CrMnRuGe (I4̄m2); DFT-r2SCAN; Cr 3d electron count per atom (filled states) 5.0; centroid of the occupied Cr 3d PDOS (EF = 0) -2.12 eV; Mn 3d electron count per atom (filled states) 5.6; centroid of the occupied Mn 3d PDOS (EF = 0) -2.96 eV; Ru 4d electron count per atom (filled states) 7.5; centroid of the occupied Ru 4d PDOS (EF = 0) -2.59 eV
NbVO₄ (C2/c); r2SCAN + spin-orbit coupling; orbital contribution to the V magnetic moment with spins oriented along [1 0.04 0.57] -0.031 μ_B; orbital contribution to the V magnetic moment with spins oriented along [0.28 −0.13 1] -0.032 μ_B